GaInBN₃ (Amm2, no. 38) by LDA => electron effective mass 0.21 m0